DFT results

The (001) face of Ge1 O4 Si1 (space group P2₁/c) (d_slab = 7.0 Å) was studied in PBEsol+D3, where its electron affinity equals 4.2 eV.